DFT results

F3 Li2 Rb1 [Immm] / DFT-LDA / ΔHf: -3.20 eV per atom
F1 K2 O2 Ru1 [P3̄m1] / GGA-PBEsol / ΔHf: -1.57 eV per atom
Al1 Ga3 S2 Se2 [Pm] / SCAN+rVV10 / ΔHf: -0.75 eV per atom
B19 MoRh / WC / ΔHf: -0.22 eV per atom
V5 Zr1 [Cmmm] / HSE (remark: doubtful: it relaxed to a cell whose proportions differ from the given one's by over 8%) / ΔHf: 0.17 eV per atom
Pd4 Se1 Te7 [P3m1] / HSE / ΔHf: -0.39 eV per atom
Cd3 Ge1 I8 [R3̄m] / DFT-LDA (remark: doubtful: it includes the strain energy of another functional's geometry) / ΔHf: -0.81 eV per atom
C4 Ge1 Pb1 Si4 [Cm] / HSE / ΔHf: 0.35 eV per atom
MnFe2Al2In [I4/mmm] / GGA-PBEsol / ΔHf: -0.05 eV per atom
C1 Hf2 N3 V2 [Cmmm] / PET-OMat-S (machine-learned potential) / ΔHf: -1.24 eV per atom
C1 Hf1 Sb1 Zr1 [P6̄m2] / r2SCAN-L / ΔHf: -0.84 eV per atom
Au1 In1 La1 Pd1 [R3m] / PET-OMat-S (machine-learned potential) / ΔHf: -0.73 eV per atom
NiCuZnAl [P4mm] / DFT-LDA (remark: doubtful: it includes the strain energy of another functional's geometry) / ΔHf: -0.33 eV per atom
SrAg2Se2 [P-3m1] / MS1 / ΔHf: -0.89 eV per atom
Y2Cu2Ga [Cmmm] / MACE-MPA-0 (machine-learned potential) / ΔHf: -0.41 eV per atom
Hg3 Se4 Zn1 [I4̄2m] / PET-MAD-S 1.6+D3(BJ) (machine-learned potential) / ΔHf: -0.39 eV per atom
B1 In2 Pt2 [Immm] / r²SCAN / ΔHf: -0.25 eV per atom
Al1 C2 In1 La6 [Fm3̄m] / SevenNet-0 (machine-learned potential) / ΔHf: -0.30 eV per atom
Al1 Ga5 P1 Sb5 [P3m1] / GGA-PBEsol / ΔHf: -0.11 eV per atom
O6 Se1 Sr3 [R3̄] / GGA-PBEsol / ΔHf: -2.20 eV per atom
Ag1 Hf2 Mo1 [P4/mmm] / rev-vdW-DF2 / ΔHf: -0.13 eV per atom
Au1 B2 Nb2 [Cmmm] / r2SCAN+SOC / ΔHf: -0.60 eV per atom
Mg4 S1 Te3 [Pmm2] / r²SCAN / ΔHf: -1.18 eV per atom
Mo4Si3Ge [C2/m] / GGA-PBEsol (remark: doubtful: it relaxed to a cell whose proportions differ from the given one's by over 8%) / ΔHf: -0.20 eV per atom